Calculations on the aqueous cleavage of the Ga-N bond of Ga(OH)2(H2O)-NHGa(OH)2(H2O) (a cluster model of GaN) by oxalic acid (3 further explicit waters, etchant at 1 mol/L, a path on which the metal first binds the new group) with LC-ωPBE-D3(BJ)/SMD//B3LYP-D4 (remark: this method missed its lab check; the change with temperature is unreliable; rough, as its top isn't a saddle; the metal has fewer neighbors than in many solids, so may react far more easily than its film; the metal may hold too few waters; ωB97M-V's barriers on metals are below measured ones; forms with a further bridge, which can be much lower, were left out) yield a log10 of the Eyring rate per bond in s⁻¹ (80 °C, 1 mol/L of etchant) of 3.0.